Computed values

When polar orthorhombic (Pca21) ZrO2 with Zn on 6.25% of the cation sites and Mo on 6.25% of the cation sites (stress-free, one quasi-random Zr28Zn2Mo2O64 cell) is calculated with LDA (remark: not checked against measurements), the ε$_∞$ (mean) is 5.79.
When Al,H-codoped polar orthorhombic ZrO$_2$ (Pca2₁) with Al on 6.25% of cation sites and H on 3.12% of anion sites (no applied stress, one SQS realization with cell contents Zr$_{30}$Al$_2$O$_{62}$H$_2$) is calculated with PBEsol (remark: not checked against measurements), the ε$_∞$ (mean) is 5.45.
We ran PBEsol on Hf$_{0.75}$Zr$_{0.25}$O$_2$ in the tetragonal P42/nmc structure with Ca replacing 3.12% of the cations, charge-balanced by vacancies on 1.56% of the O sites (no applied stress, one SQS realization with cell contents Hf$_{23}$Zr$_8$CaO$_{63}$) (remark: not checked against measurements) and found that its ε$_∞$ (mean) is 5.22.
We ran r²SCAN+rVV10 on tetragonal (P42/nmc) Hf0.25Zr0.75O2 with Ba on 3.12% of the cation sites and compensating vacancies on 1.56% of the O sites (stress-free, one quasi-random Zr24Hf7BaO63 cell) (remark: not checked against measurements; the tetragonal cell is distorted, and is tetragonal only on average) and found that its ε$_∞$ (mean) is 4.99.
When Sc,Mo-codoped polar orthorhombic Hf$_{0.5}$Zr$_{0.5}$O$_2$ (Pca2₁) with 12.5% Sc and 6.25% Mo on the cation sites (no applied stress, one SQS realization with cell contents Hf$_{13}$Zr$_{13}$Sc$_4$Mo$_2$O$_{64}$) is calculated with PBEsol (remark: not checked against measurements), the ε$_∞$ (mean) is 5.56.
When dual cation-doped m-Hf$_{0.5}$Zr$_{0.5}$O$_2$ (P21/c) with Gd on 6.25% and Ge on 3.12% of cation sites and charge-compensating vacancies on 1.56% of O sites (no applied stress, one SQS realization with cell contents Zr$_{15}$Hf$_{14}$Gd$_2$GeO$_{63}$) is calculated with LDA (remark: not checked against measurements), the ε$_∞$ (mean) is 5.05.
When monoclinic (P21/c) ZrO2 with N on 1.56% of the anion sites and Cl on 1.56% of the anion sites (stress-free, Zr32O62NCl cell) is calculated with HSE06 (remark: not checked against measurements), the ε$_∞$ (mean) is 4.60.
When Ba,Nb-codoped polar orthorhombic Hf$_{0.5}$Zr$_{0.5}$O$_2$ (Pca2₁) with 6.25% Ba and 12.5% Nb on the cation sites (no applied stress, one SQS realization with cell contents Hf$_{13}$Zr$_{13}$Nb$_4$Ba$_2$O$_{64}$) is calculated with HSE06 (remark: not checked against measurements), the ε$_∞$ (mean) is 4.69.
When the polar Pca2₁ phase of HfO$_2$ doped with C on 3.12% of anion sites and compensated by vacancies on 3.12% of O sites (variable-cell relaxation to zero stress, Hf$_{32}$C$_2$O$_{60}$ supercell) is calculated with LDA (remark: not checked against measurements), the ε$_∞$ (mean) is 5.97.
We ran LDA on (Sr, W) co-doped monoclinic Hf$_{0.5}$Zr$_{0.5}$O$_2$ (P21/c) with 6.25% Sr and 6.25% W on the cation sites (no applied stress, one SQS realization with cell contents Hf$_{14}$Zr$_{14}$Sr$_2$W$_2$O$_{64}$) (remark: not checked against measurements) and found that its ε$_∞$ (mean) is 5.26.
When tetragonal (P42/nmc) ZrO2 with Sr on 3.12% of the cation sites and Nb on 6.25% of the cation sites (stress-free, one quasi-random Zr29Nb2SrO64 cell) is calculated with HSE06 (remark: not checked against measurements; the tetragonal cell is distorted, and is tetragonal only on average), the ε$_∞$ (mean) is 4.74.
We ran PBEsol on (Zn, W) co-doped monoclinic Hf$_{0.5}$Zr$_{0.5}$O$_2$ (P21/c) with 3.12% Zn and 3.12% W on the cation sites (no applied stress, one SQS realization with cell contents Hf$_{15}$Zr$_{15}$ZnWO$_{64}$) (remark: not checked against measurements) and found that its ε$_∞$ (mean) is 5.22.